DFT results

LaRhAl5 [P4/mmm] by r²SCAN → λ_dip (reflectance) 560 nm, reflectance at the dip 50 %
Y3RhGa5 [P-62m] by r²SCAN → cell volume per atom 19.6 Å^3/atom
BaPtGe2 [Cmcm] by r²SCAN → germanium 4p occupation number per atom 3.0, DOS-weighted average of E − EF over occupied Ge 4p states -3.14 eV
TlYSe2 [R-3m] by r2SCAN+rVV10 → G-modulus 26.8 GPa, Young's modulus 67.3 GPa, ν 0.26, calculated density 6.56 g cm⁻³, bulk modulus B 45.9 GPa, AU 0.78 [lab value: TlYSe2 (monoclinic): density 6.34 g/cm³ (X-ray)]